Q: What does HSE06+BSE give for 3R-CuAlO2?
A: The binding energy of the first direct exciton is 0.565 eV, the energy of the first bright exciton is 3.594 eV and the n_BSE(589 nm) is 2.462.